When Pb3SnSe3Te in Amm2, No. 38 ((001) biaxial strain, ε = -3%) is calculated with CAM-B3LYP (remark: doubtful: the run may have ended in a false, metastable or unconverged electronic or spin state), the computed band gap is 0.87 eV.